DFT results

WHfZrO6 (space group P312) by PET-OMat-S (machine-learned potential) -> bulk modulus B 192 GPa
Sc3Ir2Ni (space group Cmmm) by r2SCAN+rVV10 -> formation energy from the elements -0.91 eV atom⁻¹
LiKPdH2 (space group I4mm) by DFT-r2SCAN -> crystal density 3.148 g cm⁻³, mean NN distance 2.031 Å, length of lattice vector a 3.519 Å, unit-cell edge length c 13.16 Å, mean bond length between the Li site and its 5 nearest neighbours 2.606 Å
SrHgSn (space group P63mc), ε_[0001] = -1%, uniaxial by DFT-PBEsol -> calculated energy band gap 0.00 eV
niobium diphosphide (NbP2) (space group C2/m), ε_[010] = +1.2%, uniaxial by DFT-PBEsol (remark: without LO-TO splitting) -> highest optical phonon frequency at Γ 439 cm^-1
CeZrPd2Sb2 (space group C2/m), ε_[11-20] = +1.5%, uniaxial by DFT-PBEsol -> maximum distance from Pd to its first-shell neighbors 2.909 Å, average transverse strain -0.530 %
Ac4Se3STe2 (space group Cm), +1% [010] uniaxial strain, lateral dimensions fixed by DFT-PBEsol -> calculated energy band gap 1.86 eV
Be3Zn3SeTe5 (space group P3m1) by DFT-HSE06 -> calculated energy band gap 1.94 eV